DFT results

aqueous conversion of [MnCl2(H2O)4] (octahedral, sextet) to [MnCl2(H2O)3] (trigonal bipyramidal, sextet), any H2O consumed or released counted as liquid water by LC-ωPBE-D3(BJ)/SMD//B3LYP-D4 with no outer waters (remark: not checked against measurements) → standard ΔG at 25 °C -4.3 kJ/mol
aqueous conversion of [Cu(C2H7O7P2)(H2O)4]⁺ (octahedral, doublet, ligand bound by 1 alcohol OH and 1 phosphoryl O, protonated at coordinated alcohol O and phosphoryl O ×3) to [Cu(C2H7O7P2)(H2O)4]⁺ (square pyramidal, doublet, ligand bound by 1 phosphoryl O, protonated at alcohol O and phosphoryl O ×3), ligand, in any protonation state: 1-hydroxyethane-1,1-diphosphonate by LC-ωPBE-D3(BJ)/SMD//B3LYP-D4 with no outer waters (remark: not checked against measurements) → standard ΔG at 25 °C 10.2 kJ/mol
aqueous conversion of [Pb(NH3)(OH)(H2O)2]⁺ (distorted seesaw, singlet) to [Pb(NH3)(OH)]⁺ (bent, singlet), any H2O consumed or released counted as liquid water by LC-ωPBE-D3(BJ)/SMD//B3LYP-D4 with no outer waters (remark: not checked against measurements) → standard ΔG at 25 °C 4.3 kJ/mol
[ZrF(OH)3(H2O)2](aq) (distorted Oh, singlet) → [ZrF(OH)3(H2O)](aq) (TBP, singlet), any H2O consumed or released counted as liquid water by ωB97M-V/SMD//B3LYP-D4 with no outer waters (remark: not checked against measurements) → standard ΔG at 25 °C 15.9 kJ/mol
aqueous conversion of [Zn(C2H3O2)2(H2O)4] (octahedral, singlet, ligand bound by 2 carboxyl O) to [Zn(C2H3O2)2(H2O)3] (octahedral, singlet, ligand bound by 3 carboxyl O), balanced by liquid water; ligand, in any protonation state: acetate by ωB97M-V/SMD//B3LYP-D4 with 12 explicit outer waters and a learned potential's vibrations (remark: not checked against measurements; unsure by about 10 kJ/mol) → standard ΔG at 25 °C 7.0 kJ/mol
aqueous conversion of [AsCl3] (trigonal pyramidal, singlet) to [AsCl3(H2O)] (seesaw, singlet), any H2O consumed or released counted as liquid water by r2SCAN-D4/SMD//B3LYP-D4 with no outer waters (remark: not checked against measurements) → standard ΔG at 25 °C 8.9 kJ/mol
aqueous conversion of [Pb(C2H6O7P2)(H2O)3] (roughly square pyramidal, singlet, ligand bound by 2 phosphoryl O, protonated at alcohol O and phosphoryl O ×2) to [Pb(C2H6O7P2)(H2O)] (trigonal pyramidal, singlet, ligand bound by 2 phosphoryl O, protonated at alcohol O and phosphoryl O ×2), balanced by liquid water; ligand, in any protonation state: 1-hydroxyethane-1,1-diphosphonate by PBE0-D3(BJ)/SMD//B3LYP-D4 with no outer waters (remark: not checked against measurements) → standard ΔG at 25 °C -10.3 kJ/mol
aqueous conversion of [Ru(C3H5O3)(H2O)4]²⁺ (octahedral, doublet, ligand bound by 1 alcohol OH and 1 carboxyl O, protonated at coordinated alcohol O) to [Ru(C3H5O3)(H2O)5]²⁺ (octahedral, doublet, ligand bound by 1 alcohol O, protonated at carboxyl O), balanced by liquid water; ligand, in any protonation state: L-lactate by ωB97M-V/SMD//B3LYP-D4 with 12 explicit outer waters and a learned potential's vibrations (remark: not checked against measurements; unsure by about 10 kJ/mol; a structure keeps a stray imaginary mode) → standard ΔG at 25 °C 6.0 kJ/mol
the aqueous conversion of [Ru(C4H4O5)(H2O)4]⁺ (octahedral, doublet, ligand bound by 1 alcohol O and 1 carboxyl O, protonated at carboxyl O) to [Ru(C4H4O5)(H2O)3]⁺ (octahedral, doublet, ligand bound by 1 alcohol O and 2 carboxyl O, protonated at carboxyl O), balanced by liquid water; ligand, in any protonation state: L-malate by r2SCAN-D4/SMD//B3LYP-D4 with no outer waters (remark: not checked against measurements) → standard ΔG at 25 °C -1.5 kJ/mol
aqueous conversion of [TiF(OH)(H2O)4]²⁺ (octahedral, singlet) to [TiF(OH)(H2O)5]²⁺ (pentagonal bipyramidal, singlet), any H2O consumed or released counted as liquid water by ωB97M-V/SMD//B3LYP-D4 with no outer waters (remark: not checked against measurements) → standard ΔG at 25 °C 31.4 kJ/mol
aqueous conversion of [Cu(NH2OH)2(H2O)]⁺ (T-shaped, singlet, ligand bound by 2 amine N, protonated at O on N ×2) to [Cu(NH2OH)2]⁺ (linear, singlet, ligand bound by 2 amine N, protonated at O on N ×2), balanced by liquid water; ligand, in any protonation state: hydroxylamine by ωB97M-V/SMD//B3LYP-D4 with no outer waters (remark: not checked against measurements) → standard ΔG at 25 °C 4.0 kJ/mol
aqueous conversion of [Co(S2O3)(H2O)5] (octahedral, quartet, ligand bound by 1 S) to [Co(S2O3)(H2O)4] (octahedral, quartet, ligand bound by 1 S and 1 sulfuryl O), balanced by liquid water; ligand, in any protonation state: thiosulfate by r2SCAN-D4/SMD//B3LYP-D4 with no outer waters (remark: not checked against measurements) → standard ΔG at 25 °C 6.2 kJ/mol
aqueous conversion of [Ag(H2O)5]⁺ (trigonal bipyramidal, singlet) to [Ag(H2O)3]⁺ (trigonal planar, singlet), any H2O consumed or released counted as liquid water by PBE0-D3(BJ)/SMD//B3LYP-D4 with no outer waters (remark: not checked against measurements; a structure keeps a stray imaginary mode) → standard ΔG at 25 °C -7.2 kJ/mol
the aqueous conversion of [ZrCl3(H2O)4]⁺ (pentagonal bipyramidal, singlet) to [ZrCl3(H2O)5]⁺ (dodecahedral, singlet), balanced by liquid water by r2SCAN-D4/SMD//B3LYP-D4 with no outer waters (remark: not checked against measurements) → standard ΔG at 25 °C 10.0 kJ/mol
aqueous conversion of [Mg(C2H4O7P2)(H2O)4]²⁻ (octahedral, singlet, ligand bound by 2 phosphoryl O, protonated at alcohol O) to [Mg(C2H4O7P2)(H2O)3]²⁻ (square pyramidal, singlet, ligand bound by 2 phosphoryl O, protonated at alcohol O), balanced by liquid water; ligand, in any protonation state: 1-hydroxyethane-1,1-diphosphonate by PBE0-D3(BJ)/SMD//B3LYP-D4 with no outer waters (remark: not checked against measurements) → standard ΔG at 25 °C 6.6 kJ/mol
the aqueous conversion of [Ti(C2H5O2)(OH)3] (distorted trigonal bipyramidal, singlet, ligand bound by 1 alcohol O and 1 alcohol OH, protonated at coordinated alcohol O) to [Ti(C2H5O2)(OH)3(H2O)] (octahedral, singlet, ligand bound by 1 alcohol O and 1 alcohol OH, protonated at coordinated alcohol O), balanced by liquid water; ligand, in any protonation state: ethylene glycol by r2SCAN-D4/SMD//B3LYP-D4 with no outer waters (remark: not checked against measurements) → standard ΔG at 25 °C 13.1 kJ/mol
the aqueous conversion of [Ba(HPO4)(H2O)8] (capped square antiprismatic, singlet, ligand bound by 1 phosphoryl O, protonated at phosphoryl O) to [Ba(HPO4)(H2O)6] (dodecahedral, singlet, ligand bound by 1 phosphoryl O and 1 phosphoryl OH, protonated at coordinated phosphoryl O), balanced by liquid water; ligand, in any protonation state: phosphate by PBE0-D3(BJ)/SMD//B3LYP-D4 with no outer waters (remark: not checked against measurements) → standard ΔG at 25 °C 8.9 kJ/mol
the aqueous conversion of [Cu(C4H4NO2)(H2O)4]⁺ (square pyramidal, doublet, ligand bound by 1 amide N) to [Cu(C4H4NO2)(H2O)3]⁺ (square planar, doublet, ligand bound by 1 amide N), balanced by liquid water; ligand, in any protonation state: succinimidate by PBE0-D3(BJ)/SMD//B3LYP-D4 with no outer waters (remark: not checked against measurements) → standard ΔG at 25 °C 7.7 kJ/mol
aqueous conversion of [Cu(HSO4)(H2O)5]⁺ (octahedral, doublet, ligand bound by 1 sulfuryl O, protonated at sulfuryl O) to [Cu(HSO4)(H2O)4]⁺ (square pyramidal, doublet, ligand bound by 1 sulfuryl O, protonated at sulfuryl O), balanced by liquid water; ligand, in any protonation state: sulfate by r2SCAN-D4/SMD//B3LYP-D4 with no outer waters (remark: not checked against measurements) → standard ΔG at 25 °C 10.4 kJ/mol
the aqueous conversion of [Mn(NH3)4(H2O)2]²⁺ (octahedral, sextet) to [Mn(NH3)4(H2O)]²⁺ (trigonal bipyramidal, sextet), balanced by liquid water by r2SCAN-D4/SMD//B3LYP-D4 with no outer waters (remark: not checked against measurements) → standard ΔG at 25 °C 2.7 kJ/mol
the aqueous conversion of [PbF(OH)(H2O)2] (seesaw, singlet) to [PbF(OH)(H2O)] (trigonal pyramidal, singlet), balanced by liquid water by LC-ωPBE-D3(BJ)/SMD//B3LYP-D4 with no outer waters (remark: not checked against measurements) → standard ΔG at 25 °C -8.4 kJ/mol
aqueous conversion of [Ge(C3H2O4)2(H2O)2] (octahedral, singlet, ligand bound by 4 carboxyl O) to [Ge(C3H3O4)2(OH)2(H2O)] (trigonal bipyramidal, singlet, ligand bound by 2 carboxyl O, protonated at carboxyl O ×2), balanced by liquid water; ligand, in any protonation state: malonate by PBE0-D3(BJ)/SMD//B3LYP-D4 with no outer waters (remark: not checked against measurements) → standard ΔG at 25 °C 17.5 kJ/mol
aqueous conversion of [Sc(NH3)(H2O)7]³⁺ (square antiprismatic, singlet) to [Sc(NH3)(H2O)5]³⁺ (octahedral, singlet), any H2O consumed or released counted as liquid water by PBE0-D3(BJ)/SMD//B3LYP-D4 with no outer waters (remark: not checked against measurements) → standard ΔG at 25 °C -17.0 kJ/mol
aqueous conversion of [Ti(C7H5O2)(OH)3(H2O)2] (distorted octahedral, singlet, ligand bound by 1 carboxyl O) to [Ti(C7H5O2)(OH)3] (trigonal bipyramidal, singlet, ligand bound by 2 carboxyl O), balanced by liquid water; ligand, in any protonation state: benzoate by r2SCAN-D4/SMD//B3LYP-D4 with no outer waters (remark: not checked against measurements) → standard ΔG at 25 °C 2.7 kJ/mol